crystal  case  theory  remark  result
bare Pt(111)  reaction [C4H9S]* + HfCl4 → Cl* + [C4H9S]HfCl3 at a full inhibitor layer of butanethiol (bound by BuSH → C4H9S* + ½ H2; 5.4 per nm²), 1.67 nm² cell  rev-vdW-DF2//r2SCAN+rVV10  not checked against measurements; from a constrained structure, not a true saddle; the products lie above the transition state  transition-state energy (relative to the separated reactants) 1.63 eV
N_O in amorphous In-Ga-Zn-O (In:Ga:Zn = 10:1:1)  oxygen position formerly bound to zinc (2.03 Å) and indium (2.13, 2.16, 2.37 Å), electron chemical potential at the CBM, atomic references ½N2 and ½O2  HSE06 (relaxed in HSE06)  a learned potential made the glass; not checked against measurements, and a related check on crystals missed; one site in one model; includes a lasting rearrangement of the glass  formation energy (charge +1) 4.83 eV
bare Co(0001)  surface Co atom (bonded to 9 Co, and to C and O of the adsorbate; level with the adsorbate-free surface's top heavy atom; one of 3 alike) beside intact adsorbed Mo(CO)6, coverage 1.19 per nm²  RPBE ΔSCF on r2SCAN+rVV10 geometries  its lab check passed, but had no case like this; its calibration, in a metal, may not carry over; at best metastable, as a reacted form is lower; about the mean of a spin-split line  core-level Co 2p3/2 binding energy (from the Fermi level, calibrated to one measured line) 778.21 eV
gaseous WBr⁻  quintet, anion of: tungsten monobromide  B2GP-PLYP-D3(BJ)//ωB97X-D3(BJ)  a ground state's spin is unsure  electronic energy of the septet relative to the quintet 0.29 eV
the reaction Rh(cod)(Cp)* → Rh(Cp)* + cod* on Rh(111) precovered with 3.8 NH per nm²  1.57 nm² cell, cod: 1,5-cyclooctadiene  RPBE//rev-vdW-DF2  DFT didn't follow the whole path  energy of the transition state relative to the gas-phase reactant 3.00 eV
splitting of chemisorbed SiF2 into adsorbed SiF and a fluorine adatom on Si-terminated NiSi2(111)  -  harmonic transition-state theory on rev-vdW-DF2  this method missed its lab check on barriers  log10 of the forward rate constant in s⁻¹ (200 °C) 6.0; log10 of the forward rate constant in s⁻¹ (300 °C) 7.2; log10 of the forward rate constant in s⁻¹ (400 °C) 8.0; log10 of the backward rate constant in s⁻¹ (300 °C, per site at unit coverages) 6.6; log10 of the reaction probability per collision from the gas (300 °C) 0.0
Co–Kr pair (neutral atoms, isolated)  lowest electronic state found, classical scattering, repulsive part of the potential, Kr projectile on a stationary Co target, lab-frame energy  scalar-relativistic r2SCAN  not checked against measurements  nuclear stopping cross section (at 242 eV) 441 eV Å²; nuclear stopping cross section (at 727 eV) 830 eV Å²; nuclear stopping cross section (at 2422 eV) 1530 eV Å²; nuclear stopping cross section (at 7266 eV) 2340 eV Å²
isolated slab with 6 metal-atom layers built from bulk ferroelectric Pca21 HfO2 in the (110) orientation  polar axis along c, clean surfaces  one-shot HSE06 on r2SCAN+rVV10 orbitals and geometries  not checked against measurements; the k-mesh can miss a band edge  electron affinity (from the bulk band edge, mean of both faces) 0.73 eV
Ti-doped ZnO (P63mc, 6.25% of Zn sites substituted, 2.6×10²¹ cm⁻³)  periodic neutral impurities, r2SCAN lattice of the undoped host, spin-orbit coupling neglected  TASK on r2SCAN geometries  the same calculation in HSE06 missed its lab check; the band is ill-defined, so it's taken as rigid; dopant states pin the Fermi level, so the carrier count is an estimate  Fermi level above the valence band edge 3.578 eV; rise of the absorption edge 1.706 eV
polar orthorhombic (Pca21) Hf0.5Zr0.5O2 with Pb on 6.25% of the cation sites and compensating vacancies on 3.12% of the O sites  zero external stress, single Hf15Zr15Pb2O62 SQS cell, concerted ferroelectric switching by O migration across the cation layers via Pbcm  HSE06 on r2SCAN+rVV10 geometries  not checked against measurements  switching barrier 157.8 meV per formula unit
GaN (gallium nitride)  O replacing N (ON), +1 charge state, excluding phonon scattering by free carriers, isotropic average  r2SCAN + T-matrix and Boltzmann transport  this method missed its lab check on dopants that give free carriers; the defect's scattering is probably a little low  threshold defect concentration (lowering the lattice thermal conductivity at 300 K by 10%) 4.5e+19 cm⁻³; threshold defect concentration (lowering the lattice thermal conductivity at 300 K by 50%) 9e+20 cm⁻³
IrHCl⁻ + H dissociation channel of electron attachment to an isolated IrH2Cl molecule  -  PBE0-D3(BJ)//ωB97X-D3(BJ)  not checked against measurements; includes a large, rough spin-orbit shift  thermochemical threshold energy at 0 K 0.42 eV